Relaxed structures from a DFT study of an Al vacancy near the interface of Al2O3 on Al0.25Ga0.75N(0001)

They can include metastable forms and reference structures, such as a clean host or a free molecule. Learned potentials proposed many of the starting structures, and made any amorphous part.

A periodic cell (Al70Ga56H4N75O79, charge +4, net moment 1 μB), relaxed in r2SCAN:
284
Lattice="11.4785 0 0 -0.4415 11.47 0 -0.3357 -0.4538 23.5157" pbc="T T T"
N 3.505 0.888 0.032
N 2.535 3.998 0.118
N 10.936 4.786 0.101
N 7.841 5.491 0.085
N 0.797 10.086 0.072
N 0.368 1.676 0.2
N 8.73 2.392 0.181
N 4.707 6.289 0.222
N 6.923 8.575 0.189
N 6.543 0.142 0.338
N 1.731 7.074 0.274
N 10.034 7.84 0.328
N 3.946 9.327 0.258
N 9.112 10.918 0.34
N 5.615 3.16 0.471
Ga 2.189 2.177 0.718
Ga 10.492 3 0.738
Ga 2.558 10.613 0.748
Al 5.168 1.357 0.805
Ga 7.451 3.742 0.766
Ga 4.27 4.516 0.812
Ga 1.203 5.25 0.78
Ga 9.577 6.002 0.801
Ga 6.543 6.758 0.787
Al 3.478 7.575 0.838
Ga 0.349 8.342 0.836
Ga 10.954 11.333 0.795
Al 8.289 0.71 0.893
Ga 8.665 9.085 0.894
Al 5.674 9.811 0.853
N 5.185 1.362 2.734
N 2.167 2.164 2.708
N 10.527 2.964 2.704
N 7.432 3.724 2.747
N 1.243 5.292 2.747
N 3.405 7.544 2.732
N 5.678 9.876 2.749
N 2.561 10.66 2.74
N 8.253 0.676 2.776
N 4.32 4.487 2.764
N 9.624 6.005 2.766
N 6.534 6.787 2.751
N 0.4 8.292 2.792
N 8.733 9.08 2.82
N 10.955 11.365 2.752
Al 6.532 0.154 3.345
Al 3.446 0.925 3.33
Ga 0.371 1.695 3.318
Ga 5.66 3.191 3.314
Ga 2.545 3.976 3.331
Ga 3.892 9.342 3.308
Ga 8.765 2.458 3.366
Ga 10.958 4.74 3.369
Ga 7.854 5.51 3.372
Ga 4.769 6.286 3.352
Al 1.69 7.028 3.351
Ga 10.075 7.795 3.361
Ga 6.968 8.565 3.399
Ga 0.805 10.097 3.358
Ga 9.171 10.876 3.373
N 6.559 0.155 5.254
N 3.433 0.899 5.279
N 0.327 1.722 5.299
N 8.812 2.461 5.334
N 5.678 3.22 5.286
N 2.565 3.978 5.298
N 10.948 4.696 5.346
N 7.84 5.543 5.331
N 4.822 6.301 5.318
N 1.686 7.014 5.266
N 10.05 7.824 5.329
N 3.881 9.353 5.276
N 0.832 10.108 5.343
N 9.191 10.824 5.345
N 7.015 8.551 5.366
Ga 5.247 1.437 5.829
Al 2.588 10.592 5.779
Ga 11.39 -0.071 5.887
Ga 8.322 0.669 5.919
Ga 2.094 2.212 5.868
Al 10.526 2.956 5.946
Ga 7.456 3.734 5.907
Ga 4.344 4.502 5.878
Ga 1.235 5.24 5.941
Ga 9.633 6.018 5.917
Al 6.556 6.798 5.908
Ga 3.451 7.55 5.88
Ga 0.357 8.282 5.874
Al 8.759 9.07 5.922
Ga 5.666 9.844 5.891
N 2.614 10.58 7.708
N 5.226 1.45 7.839
N 4.3 4.486 7.835
N 6.561 6.806 7.804
N 8.79 9.086 7.834
N -0.022 -0.039 7.902
N 8.331 0.687 7.896
N 2.098 2.211 7.925
N 10.547 2.886 7.872
N 7.49 3.698 7.872
N 1.285 5.197 7.933
N 9.664 6.015 7.871
N 3.453 7.601 7.854
N 0.387 8.297 7.879
N 5.603 9.868 7.874
Ga 3.448 0.915 8.065
Ga 0.832 10.098 8.167
Al 3.877 9.346 8.349
Ga 5.681 3.26 8.409
Ga 4.793 6.29 8.406
Ga 6.997 8.608 8.436
Ga 6.552 0.18 8.466
Al 0.374 1.687 8.544
Al 8.79 2.438 8.454
Al 2.617 3.959 8.476
Ga 10.933 4.709 8.505
Ga 7.883 5.532 8.454
Ga 1.711 7.015 8.49
Ga 10.09 7.789 8.521
Ga 9.236 10.86 8.491
N 8.811 2.44 10.347
N 5.677 3.328 10.337
N 4.782 6.295 10.332
N 3.616 9.421 10.334
N 6.497 0.201 10.439
N 2.705 3.941 10.407
N 7.863 5.586 10.408
N 6.925 8.741 10.372
N 9.362 10.857 10.439
N 0.386 1.662 10.52
N 10.887 4.673 10.481
N 1.707 6.955 10.459
N 10.144 7.796 10.471
N 2.513 10.326 10.458
N 1.318 9.951 10.645
Ga 7.495 3.782 10.909
Ga 1.222 5.182 10.909
Al 4.433 4.571 11.015
Ga 6.524 6.886 10.963
Ga 3.455 7.529 10.998
Ga 8.784 9.11 11.037
Al 5.573 9.944 10.977
Ga 8.416 0.646 11.064
Al 10.451 2.933 11.087
Ga 5.6 1.657 11.178
Ga 9.584 6.034 11.204
Ga 0.421 8.15 11.243
Ga 0.054 -0.159 11.257
Ga 1.917 2.476 11.289
H 8.318 0.54 12.589
O 4.692 2.055 12.693
O 7.27 3.241 12.68
O 1.17 4.943 12.725
O 6.603 7.35 12.717
O 5.265 9.893 12.678
O 4.747 4.784 12.765
O 3.855 7.496 12.775
O 9.082 8.93 12.837
O 10.37 2.947 12.884
O -0.133 10.602 12.925
O 9.013 6.09 13.001
O 1.836 2.413 13.097
O 0.272 7.81 13.084
O 3.07 -0.08 13.188
Al 8.156 7.622 13.586
Al 5.596 3.375 13.656
Al 5.334 8.283 13.712
Al 8.679 2.822 13.774
Al 0.451 3.571 13.771
Al 3.985 6.051 13.806
Al 0.852 6.313 13.834
Al 4.147 10.713 13.8
Al 3.329 1.788 13.97
Al 10.576 9.144 14.02
Al 1.557 -0.263 14.305
O 8.591 1.24 14.603
O -0.366 5.266 14.578
O 2.424 6.141 14.663
O 6.956 8.566 14.741
O 5.347 0.519 14.77
O 4.125 3.347 14.793
Al 9.348 5.687 14.806
O 5.104 6.784 14.904
O 4.251 9.318 14.855
O 0.288 0.831 14.973
O 6.699 2.919 15.028
O 9.01 3.938 15.038
O 9.651 7.589 14.978
O 0.692 9.653 15.142
O 9.432 10.187 15.114
Al 10.061 0.446 15.287
O 2.82 0.775 15.403
Al 6.93 1.09 15.426
O 7.539 5.877 15.448
O 0.841 3.349 15.474
Al 7.964 9.549 15.859
Al 6.51 7.23 16.016
Al 7.487 4.158 16.136
Al 4.374 0.778 16.421
Al -0.123 4.73 16.373
Al 2.341 6.378 16.432
O 7.165 11.006 16.376
Al 0.533 1.898 16.544
Al 4.28 3.854 16.511
Al 4.021 9.051 16.559
O 2.502 8.129 16.722
O 10.275 1.269 16.808
O 9.731 5.677 16.802
O 0.697 6.201 16.799
Al 0.966 9.123 16.802
Al 9.657 7.468 16.922
O 6.072 1.348 17.015
O 7.98 8.146 16.957
O 5.886 4.489 17.081
O 3.778 2.32 17.163
O 5.301 7.962 17.211
O 3.223 5.108 17.27
O 10.778 8.801 17.323
O 3.931 10.662 17.328
O -0.25 3.409 17.587
O 8.431 3.716 17.652
Al 7.092 0.301 17.918
Al 9.56 2.394 17.961
O 1.468 1.339 18.055
O 1.543 9.822 18.389
O 8.415 1.119 18.646
Al 9.047 5.249 18.563
Al 3.087 2.207 18.731
Al 5.871 4.623 18.874
O 9.704 7.092 18.856
Al 5.049 7.607 18.938
Al 10.245 9.226 18.998
O 5.863 10.733 19.108
Al 1.476 -0.092 19.159
O 2.067 3.601 19.248
Al 2.905 5.23 19.227
O 8.639 10.03 19.195
Al 4.051 10.576 19.232
O -0.673 10.934 19.242
O 4.634 5.935 19.262
O 1.651 6.56 19.328
O 3.715 8.732 19.279
Al 0.227 3.344 19.362
O 4.801 3.256 19.371
O 3.378 0.567 19.507
O 10.485 2.064 19.503
O 10.594 4.827 19.54
Al 1.919 8.362 19.536
Al 9.779 0.396 19.568
O 7.462 5.127 19.554
Al -0.21 6.573 19.71
Al 7.069 9.629 19.739
O 6.475 8.025 19.806
O 0.09 8.428 19.964
O 1.584 -0.329 21.056
Al 5.186 2.901 21.05
O 0.526 3.498 21.24
O 3.026 5.057 21.158
O 3.972 10.528 21.198
O 9.203 0.527 21.296
O 6.582 1.98 21.412
O 2.025 8.58 21.356
O 3.508 2.26 21.481
O 8.868 3.747 21.471
O 5.738 4.618 21.49
Al 7.539 5.029 21.506
O 10.799 6.284 21.472
O 7.203 9.671 21.512
Al 3.208 0.393 21.552
O 7.99 6.817 21.604
O 4.807 7.54 21.606
O 9.992 9.195 21.627
Al 0.454 9.517 21.633
Al 2.234 3.571 21.739
Al 10.551 4.452 21.684
Al 6.607 7.981 21.744
Al 8.271 2.03 21.803
Al 4.445 5.802 21.867
Al 3.655 8.912 21.894
Al 9.601 7.451 22.012
Al 8.716 10.391 22.033
H 0.032 1.204 22.693
H 6.22 -0.311 22.826
H 1.36 6.649 22.768

A periodic cell (Al70Ga56H4N75O79, charge +4, net moment 1 μB), relaxed in r2SCAN:
284
Lattice="11.4785 0 0 -0.4415 11.47 0 -0.3357 -0.4538 23.5157" pbc="T T T"
N 3.51 0.895 0.034
N 5.599 3.19 0.034
N 2.542 4.015 0.106
N 10.971 4.808 0.126
N 7.873 5.499 0.082
N 0.83 10.107 0.09
N 0.369 1.697 0.196
N 8.746 2.405 0.15
N 4.737 6.305 0.216
N 6.942 8.601 0.214
N 6.553 0.167 0.337
N 1.758 7.097 0.306
N 10.065 7.85 0.326
N 3.967 9.341 0.31
N 9.137 10.943 0.312
Al 5.195 1.469 0.716
Ga 2.193 2.2 0.694
Ga 10.491 3.022 0.741
Ga 7.375 3.726 0.679
Ga 4.33 4.477 0.742
Ga 1.239 5.263 0.793
Ga 9.595 6.013 0.808
Ga 6.565 6.766 0.775
Ga 0.369 8.366 0.844
Ga 2.583 10.637 0.775
Ga 10.97 11.356 0.79
Al 8.304 0.73 0.864
Al 3.51 7.581 0.86
Ga 8.696 9.111 0.875
Al 5.689 9.844 0.882
N 5.182 1.416 2.667
N 2.15 2.195 2.687
N 10.514 2.993 2.707
N 7.406 3.74 2.691
N 4.317 4.501 2.719
N 6.536 6.806 2.744
N 8.25 0.702 2.753
N 1.24 5.317 2.757
N 9.617 6.03 2.774
N 3.409 7.577 2.78
N 0.393 8.325 2.808
N 8.737 9.111 2.808
N 5.666 9.904 2.798
N 2.563 10.679 2.796
N 10.948 11.394 2.759
Al 6.516 0.22 3.313
Al 3.451 0.984 3.297
Ga 0.366 1.731 3.319
Ga 8.74 2.492 3.34
Ga 5.646 3.217 3.297
Ga 2.548 3.998 3.32
Ga 7.843 5.511 3.35
Ga 4.775 6.277 3.326
Al 1.671 7.05 3.343
Ga 3.886 9.371 3.341
Ga 10.951 4.764 3.368
Ga 10.063 7.819 3.361
Ga 6.981 8.575 3.38
Ga 0.786 10.13 3.37
Ga 9.154 10.909 3.366
N 6.533 0.228 5.226
N 3.406 0.978 5.22
N 0.298 1.766 5.301
N 8.778 2.499 5.321
N 5.647 3.241 5.272
N 2.533 4.018 5.296
N 7.808 5.565 5.322
N 4.809 6.31 5.305
N 1.635 7.038 5.255
N 10.023 7.854 5.338
N 9.14 10.859 5.346
N 10.914 4.733 5.351
N 7.02 8.563 5.355
N 0.785 10.153 5.385
N 3.852 9.402 5.502
Ga 3.396 7.476 5.832
Ga 5.766 9.922 5.832
Al 2.516 10.743 5.769
Ga 11.319 -0.006 5.882
Ga 8.287 0.723 5.93
Ga 5.185 1.47 5.865
Ga 2.074 2.247 5.911
Al 10.487 2.995 5.941
Ga 7.412 3.758 5.903
Ga 4.317 4.506 5.878
Ga 1.196 5.264 5.947
Ga 9.591 6.044 5.919
Al 6.534 6.818 5.909
Ga 0.32 8.303 5.876
Al 8.748 9.105 5.939
Al 3.873 9.386 7.624
N 2.56 10.695 7.73
N 5.16 1.465 7.825
N 4.251 4.516 7.836
N 6.509 6.841 7.818
N 3.393 7.622 7.842
N 5.619 9.908 7.843
N -0.105 0.001 7.912
N 8.271 0.723 7.919
N 2.02 2.27 7.906
N 10.474 2.937 7.869
N 7.422 3.727 7.869
N 9.597 6.054 7.88
N 0.333 8.343 7.901
N 8.754 9.126 7.862
N 1.223 5.282 7.95
Ga 0.778 10.157 8.015
Ga 3.388 0.999 8.424
Ga 5.62 3.255 8.42
Ga 4.732 6.321 8.391
Ga 6.477 0.221 8.498
Al 0.301 1.733 8.543
Al 8.722 2.482 8.462
Al 2.541 4.012 8.463
Ga 10.874 4.752 8.501
Ga 7.82 5.54 8.467
Ga 1.66 7.095 8.534
Ga 10.039 7.815 8.542
Ga 6.961 8.635 8.45
Ga 9.17 10.905 8.542
N 4.723 6.277 10.322
N 3.397 1.194 10.37
N 8.727 2.497 10.355
N 5.588 3.26 10.357
N 2.594 4.036 10.381
N 7.765 5.552 10.424
N 6.958 8.706 10.41
N 6.417 0.225 10.495
N 0.239 1.706 10.501
N 10.81 4.723 10.486
N 10.058 7.766 10.504
N 2.803 10.095 10.461
N 9.188 10.899 10.527
N 1.603 7.105 10.554
N 3.82 9.686 10.559
Ga 1.136 5.198 10.918
Ga 7.357 3.742 10.963
Al 4.36 4.506 10.973
Ga 6.459 6.856 10.965
Ga 8.249 0.76 11.07
Ga 5.131 1.562 11.132
Ga 1.992 2.304 11.088
Al 10.388 2.976 11.066
Ga 8.786 9.097 11.087
Ga 9.476 5.999 11.221
Ga 3.347 7.128 11.243
Al 5.904 9.994 11.177
Ga 0.212 8.175 11.432
Ga 11.19 0.063 11.466
O 0.46 10.026 11.848
H 8.219 0.648 12.607
O 4.725 4.753 12.673
O 1.141 4.948 12.736
O 6.497 7.322 12.716
O 7.235 3.31 12.765
O 5.247 9.857 12.762
O 4.605 2.043 12.919
O 10.319 2.946 12.873
O 3.765 7.376 12.937
O 9.065 8.842 12.919
O 1.775 2.333 12.955
O 8.925 6.042 13.04
O 0.128 7.696 13.248
O 3.022 -0.253 13.36
O -0.173 0.173 13.448
Al 0.91 10.621 13.546
Al 8.031 7.527 13.592
Al 5.57 3.417 13.712
Al 0.461 3.515 13.666
Al 8.643 2.784 13.78
Al 5.239 8.132 13.817
Al 3.097 1.546 13.87
Al 0.829 6.226 13.933
Al 4.185 10.642 13.949
Al 4.004 5.705 14.069
Al 10.372 8.794 14.297
O 8.576 1.184 14.637
O 11.034 5.205 14.605
O 2.38 6.098 14.753
O 6.934 8.446 14.778
Al 10.147 0.327 14.903
O 5.18 0.524 14.906
O 4.336 4.086 14.943
Al 9.264 5.589 14.86
O 4.256 9.248 14.948
O 5.094 6.725 14.988
O 0.53 9.621 14.968
O 6.627 2.838 15.097
O 8.975 3.847 15.082
O 9.553 7.436 15.105
O 9.362 10.09 15.171
O 0.958 3.345 15.335
Al 6.865 1.046 15.452
O 7.495 5.758 15.524
O 2.614 1.173 15.551
Al 7.879 9.476 15.906
Al 6.492 7.133 16.102
O 10.901 1.199 16.245
Al 7.478 4.025 16.239
Al -0.093 4.682 16.335
O 6.943 10.878 16.268
Al 1.122 1.965 16.509
Al 2.303 6.416 16.5
Al 4.353 0.903 16.558
Al 4.397 4.061 16.701
O 2.445 8.182 16.66
Al 4.011 9.063 16.674
Al 0.939 9.183 16.741
O 0.654 6.174 16.803
O 9.693 5.58 16.923
O 7.941 8.094 17.027
O 6.113 1.347 17.099
Al 9.618 7.381 17.075
O 10.781 8.784 17.233
O 3.857 2.491 17.288
O 5.28 7.923 17.262
O 6.012 4.478 17.354
O 3.265 5.259 17.402
O 3.935 10.719 17.353
O -0.06 3.334 17.493
Al 9.905 2.163 17.598
O 8.589 3.417 17.599
Al 7.175 0.23 17.853
O 8.78 0.814 18.128
O 1.627 1.407 18.172
O 1.564 9.843 18.319
Al 9.105 4.878 18.554
O 9.817 7.254 18.912
Al 3.332 2.304 18.99
Al 5.074 7.589 18.995
Al 10.316 9.171 18.979
Al 1.55 -0.082 19.147
O 5.973 10.723 19.105
O -0.595 10.906 19.139
Al 5.926 4.563 19.187
O 3.752 8.769 19.232
O 10.549 2.001 19.315
Al 0.303 3.292 19.325
O 2.129 3.656 19.309
Al 2.921 5.289 19.307
O 1.685 6.615 19.323
O 8.725 9.976 19.265
Al 4.157 10.602 19.278
O 4.671 5.935 19.41
Al 9.865 0.34 19.482
O 3.497 0.54 19.537
O 10.693 4.811 19.458
Al 1.959 8.414 19.537
O 4.84 3.209 19.638
O 7.622 5.021 19.585
Al -0.168 6.577 19.694
O 6.516 8.002 19.83
Al 7.144 9.586 19.751
O 0.178 8.479 19.996
O 1.618 -0.347 21.027
O 9.277 0.534 21.204
O 6.745 1.992 21.222
O 0.517 3.436 21.226
O 3.02 5.096 21.226
O 4.042 10.526 21.239
O 3.399 2.215 21.427
O 5.841 4.709 21.427
O 10.838 6.266 21.449
O 2.095 8.594 21.373
Al 5.263 2.853 21.463
O 8.974 3.753 21.486
Al 7.643 5.045 21.539
O 7.248 9.676 21.522
Al 3.22 0.378 21.551
O 8.039 6.84 21.617
O 4.843 7.585 21.627
Al 0.501 9.514 21.635
Al 2.227 3.569 21.722
Al 10.621 4.448 21.725
O 10.054 9.2 21.654
Al 8.362 2.035 21.767
Al 4.488 5.836 21.845
Al 6.646 7.994 21.776
Al 9.656 7.458 22.003
Al 3.698 8.933 21.954
Al 8.773 10.408 21.994
H 0.026 1.229 22.689
H 6.242 -0.331 22.826
H 1.409 6.668 22.799

A periodic cell (Al70Ga56H4N75O79, charge -2, net moment 1 μB), relaxed in r2SCAN:
284
Lattice="11.4785 0 0 -0.4415 11.47 0 -0.3357 -0.4538 23.5157" pbc="T T T"
N 3.506 0.897 0.006
N 5.597 3.188 0.036
N 0.813 10.105 0.049
N 2.544 4.008 0.115
N 10.964 4.811 0.093
N 7.868 5.505 0.076
N 0.367 1.692 0.18
N 8.74 2.404 0.152
N 4.731 6.303 0.188
N 6.935 8.603 0.187
N 6.547 0.171 0.308
N 1.75 7.09 0.265
N 10.053 7.86 0.33
N 3.96 9.341 0.254
N 9.123 10.936 0.311
Al 5.185 1.463 0.721
Ga 2.193 2.187 0.71
Ga 10.492 3.023 0.736
Ga 7.37 3.727 0.69
Ga 2.575 10.633 0.749
Ga 4.332 4.478 0.754
Ga 1.23 5.26 0.789
Ga 9.595 6.01 0.806
Ga 6.554 6.769 0.776
Al 3.501 7.579 0.83
Ga 0.37 8.362 0.839
Ga 10.964 11.348 0.793
Al 8.293 0.725 0.873
Ga 8.679 9.106 0.893
Al 5.676 9.842 0.858
N 8.241 0.676 2.747
N 5.173 1.386 2.658
N 2.154 2.159 2.682
N 10.517 2.964 2.688
N 7.4 3.718 2.68
N 4.318 4.481 2.709
N 1.239 5.293 2.738
N 6.527 6.79 2.726
N 3.401 7.549 2.714
N 5.663 9.885 2.738
N 2.552 10.662 2.705
N 10.947 11.364 2.733
N 9.616 6.006 2.755
N 0.397 8.299 2.776
N 8.725 9.086 2.805
Al 6.504 0.176 3.332
Al 3.442 0.923 3.326
Ga 0.365 1.69 3.344
Ga 8.738 2.466 3.349
Ga 5.638 3.184 3.314
Ga 2.548 3.965 3.331
Ga 4.754 6.271 3.341
Ga 3.868 9.355 3.335
Ga 10.952 4.737 3.375
Ga 7.835 5.493 3.354
Al 1.682 7.031 3.354
Ga 10.07 7.799 3.373
Ga 6.954 8.569 3.399
Ga 0.808 10.107 3.386
Ga 9.162 10.884 3.389
N 6.518 0.155 5.221
N 3.399 0.872 5.231
N 1.655 7.002 5.237
N 0.302 1.7 5.292
N 8.776 2.451 5.3
N 5.639 3.187 5.263
N 2.536 3.95 5.276
N 10.918 4.679 5.326
N 7.804 5.518 5.301
N 4.792 6.283 5.29
N 10.024 7.812 5.314
N 6.984 8.533 5.341
N 3.834 9.36 5.277
N 0.819 10.1 5.321
N 9.16 10.813 5.332
Ga 8.275 0.655 5.928
Ga 5.168 1.399 5.9
Ga 2.091 2.161 5.943
Al 10.495 2.931 5.945
Ga 7.406 3.706 5.918
Ga 4.311 4.473 5.885
Ga 1.214 5.227 5.943
Ga 9.598 5.999 5.922
Al 6.522 6.777 5.905
Ga 3.414 7.545 5.885
Ga 0.342 8.292 5.921
Al 8.728 9.057 5.927
Ga 5.63 9.845 5.9
Al 2.544 10.608 5.917
Ga 11.381 -0.109 5.952
N 5.156 1.399 7.828
N 10.474 2.868 7.848
N 4.255 4.446 7.815
N 6.517 6.766 7.787
N 3.405 7.564 7.815
N 0.335 8.249 7.842
N 8.739 9.055 7.815
N 5.58 9.838 7.833
N 2.564 10.562 7.8
N -0.076 -0.09 7.886
N 8.268 0.67 7.879
N 2.038 2.183 7.894
N 7.425 3.661 7.861
N 1.231 5.18 7.904
N 9.598 5.97 7.857
Ga 5.612 3.18 8.445
Ga 4.729 6.259 8.398
Ga 6.944 8.579 8.439
Al 3.836 9.318 8.413
Ga 6.48 0.152 8.511
Al 0.314 1.642 8.521
Al 8.728 2.411 8.473
Al 2.55 3.921 8.471
Ga 10.891 4.679 8.51
Ga 7.821 5.48 8.477
Ga 1.661 7.007 8.507
Ga 10.053 7.754 8.508
Ga 0.81 10.037 8.537
Ga 9.184 10.844 8.495
Ga 3.388 0.865 8.563
N 4.733 6.217 10.3
N 4.03 9.125 10.254
N 3.404 0.978 10.436
N 8.745 2.425 10.359
N 5.608 3.231 10.368
N 2.608 3.961 10.364
N 7.781 5.486 10.423
N 10.014 7.682 10.446
N 6.917 8.64 10.371
N 0.689 9.908 10.389
N 9.16 10.838 10.433
N 6.44 0.159 10.48
N 0.263 1.627 10.457
N 10.844 4.641 10.483
N 1.653 6.963 10.475
Ga 1.203 5.146 10.906
Ga 6.449 6.805 10.937
Ga 5.079 1.484 11.041
Ga 2.073 2.155 10.991
Al 10.436 2.867 11.043
Ga 7.372 3.673 10.959
Al 4.352 4.5 10.952
Ga 3.439 7.481 11.04
Ga 8.731 9.05 10.978
Al 5.581 9.864 10.998
Ga 8.256 0.636 11.072
Ga 0.314 8.228 11.124
Ga -0.482 11.185 11.075
Ga 9.506 5.96 11.179
H 8.294 0.648 12.614
O 4.758 4.727 12.653
O 1.133 4.917 12.745
O 6.488 7.253 12.713
O 5.255 9.812 12.732
O 7.302 3.33 12.798
O 3.783 7.302 12.845
O 8.936 8.857 12.81
O 4.695 2.024 12.932
O 1.835 2.332 12.912
O 10.39 2.923 12.878
O -0.345 10.455 12.872
O 8.952 6.056 13.022
O 0.164 7.771 13.023
O 3.026 -0.243 13.436
Al 8.023 7.548 13.539
Al 0.556 3.435 13.627
Al 5.601 3.435 13.687
Al 5.197 8.146 13.708
Al 3.176 1.557 13.769
Al 8.745 2.837 13.765
Al 0.832 6.318 13.791
Al 10.422 9.011 13.913
Al 4.219 10.646 13.881
Al 3.995 5.772 13.964
Al 0.921 10.875 14.023
O 8.651 1.285 14.687
O -0.393 5.399 14.66
O 2.35 6.149 14.722
O 6.924 8.512 14.74
O 0.439 0.7 14.792
Al 9.319 5.7 14.811
O 5.359 0.439 14.89
O 4.339 4.157 14.912
O 4.21 9.249 14.904
O 5.067 6.776 14.969
O 9.574 7.606 14.998
O 6.619 2.904 15.15
O 9.007 3.944 15.068
O 0.701 9.516 15.115
O 9.435 10.191 15.078
Al 10.178 0.446 15.23
Al 6.954 1.096 15.449
O 0.819 3.32 15.376
O 2.859 1.283 15.496
O 7.511 5.854 15.495
Al 7.967 9.521 15.793
Al 6.48 7.22 16.025
Al 7.508 4.135 16.209
Al 1.02 1.717 16.257
Al -0.098 4.727 16.329
O 7.165 10.965 16.345
Al 4.421 0.939 16.467
Al 2.311 6.393 16.464
Al 4.428 4.099 16.648
Al 4.016 9.074 16.61
O 10.604 1.289 16.688
O 2.503 8.13 16.788
Al 0.968 9.104 16.79
O 9.694 5.713 16.862
Al 9.624 7.488 16.941
O 0.709 6.145 16.959
O 7.966 8.187 16.986
O 6.145 1.342 17.086
O 3.973 2.53 17.285
O 6.016 4.57 17.337
O 5.304 7.979 17.253
O 10.787 8.806 17.31
O 3.932 10.728 17.324
O 3.291 5.268 17.403
O -0.23 3.543 17.616
O 8.529 3.638 17.669
Al 9.799 2.377 17.82
Al 7.203 0.277 17.895
O 1.625 1.334 17.96
O 1.573 9.838 18.362
O 8.62 1.056 18.468
Al 9.112 5.17 18.559
Al 3.36 2.329 18.906
O 9.757 7.176 18.902
Al 5.077 7.609 18.965
Al 10.284 9.21 18.993
Al 1.539 -0.043 19.083
Al 5.941 4.594 19.147
O 5.94 10.731 19.092
O 8.701 10.027 19.237
Al 4.121 10.621 19.218
O -0.608 10.931 19.18
Al 0.299 3.39 19.325
O 2.138 3.634 19.268
Al 2.927 5.285 19.279
O 3.763 8.776 19.278
O 4.674 5.959 19.419
O 1.694 6.612 19.406
Al 9.882 0.416 19.531
O 3.46 0.583 19.506
O 10.613 2.058 19.457
Al 1.963 8.415 19.529
O 4.857 3.238 19.64
O 10.635 4.868 19.609
O 7.595 5.125 19.62
Al -0.169 6.613 19.713
Al 7.126 9.611 19.723
O 6.518 8.018 19.816
O 0.147 8.477 19.977
O 1.607 -0.311 21.009
O 6.735 1.987 21.239
O 0.556 3.519 21.232
O 3.04 5.079 21.208
O 4.022 10.561 21.205
O 9.295 0.549 21.258
O 3.418 2.231 21.441
O 2.075 8.631 21.352
Al 3.208 0.404 21.535
Al 5.262 2.87 21.464
O 8.949 3.769 21.497
O 5.839 4.712 21.452
Al 7.631 5.066 21.542
O 10.864 6.341 21.494
O 7.233 9.697 21.498
O 8.041 6.866 21.622
O 4.842 7.597 21.611
O 10.027 9.223 21.623
Al 0.489 9.546 21.613
Al 2.246 3.576 21.745
Al 10.61 4.495 21.667
Al 8.355 2.05 21.774
Al 4.492 5.843 21.824
Al 6.642 8.01 21.761
Al 3.693 8.955 21.907
Al 9.649 7.489 22.02
Al 8.751 10.419 22.004
H 0.03 1.221 22.674
H 6.237 -0.303 22.798
H 1.372 6.654 22.761
